compound & symmetry & functional & result \\
\hline
RhLaAs & P6_3/mmc, hexagonal & r2SCAN & plasma frequency 4.31 eV; square root of the mean-square Fermi velocity 3.90 ×10⁵ m/s; ρ0 × λ 12.7 ×10⁻¹⁶ Ω m²; lowest free-carrier plasma energy 2.58 eV; maximum Drude plasma frequency 4.96 eV; best-axis ρλ 10.6 ×10⁻¹⁶ Ω m² \\
Pb(SCN)2 (lead thiocyanate) & C2/c, monoclinic & r2SCAN+rVV10 & hole effective mass along a* 0.38 m₀; hole eff. mass (b direction) 0.81 m₀; effective hole mass along the crystallographic c axis 6.3 m₀ \\
Sn4Ag3MgCa2 & P-4m2, tetragonal & r2SCAN & compression modulus 58 GPa \\
Ca2Ag7Al3 & P2/m & r2SCAN & imaginary part of the dielectric constant due to interband transitions at 3 eV 7.2; imaginary part of the dielectric constant due to interband transitions at 5 eV 4.7 \\
NpIn2NaBr6 & R3, rhombohedral & r2SCAN+rVV10 & volume 35 Å3/atom \\
Y2W2O7(TeO3)2 & P-1 & r2SCAN & splitting of the top two valence bands 0.11 eV \\
GaPtPd2 & P4/mmm, tetragonal & r2SCAN & modulus of the gallium nuclear quadrupole coupling e²Qq/h 3.00 MHz; highest-frequency Ga NQR line 1.50 MHz \\
Mg8Ag & I4/mmm & r2SCAN & shortest Mg–Ag bond length 2.99 Å; nearest-neighbour spacing d(Mg–Mg) 3.05 Å \\
Al4Fe8U & I4/mmm, tetragonal & r2SCAN & plasma frequency 3.19 eV; square root of the mean-square Fermi velocity 3.07 ×10⁵ m/s; ρ0 × λ 18.1 ×10⁻¹⁶ Ω m²; lowest free-carrier plasma energy 3.06 eV; maximum Drude plasma frequency 3.25 eV; best-axis ρλ 16.1 ×10⁻¹⁶ Ω m² \\
Ag3GaP2O8 & C2/m, monoclinic & r2SCAN & splitting of the top two valence bands 0.36 eV \\
Np2LaRb3Te6 & C2/m, monoclinic & r2SCAN+rVV10 & theoretical smallest direct band-gap energy Eg,dir 1.21 eV \\
MgNiPt4Ga2 & P4/mmm & r2SCAN & G-modulus 72.8 GPa; elastic modulus 194 GPa; Poisson's ratio σ 0.33; ρ_calc 14.6 g cm⁻³; bulk modulus B 196 GPa; universal elastic anisotropy index 0.61 \\
Al3CuSe5 & P1, triclinic & r2SCAN & band-gap shift per unit pressure 92.3 meV/GPa; theoretical hydrostatic deformation potential of the gap (dE_g/dlnV) -4.20 eV; theoretical logarithmic volume derivative of the minimum direct bandgap -4.20 eV; bulk modulus B 45.5 GPa \\
Pd5Zn3 & Pbam & r2SCAN & shortest Pd–Zn bond length 2.51 Å \\
Zn3Au4MgCa2 & P-4m2, tetragonal & r2SCAN & N(EF) 0.37 per eV per atom \\
IrRuMnSi & F-43m, cubic & r2SCAN & real part of the dielectric function at 633 nm 9.1; absorptive part ε2 of the complex permittivity for 633 nm light 25 \\